Simulation summary

## LuTaS4 in P2/c
GGA-PBEsol results
volume: 20.4 Å³/atom

## VPdS2 in P-6m2
GGA-PBEsol results
formation energy: -0.83 eV/atom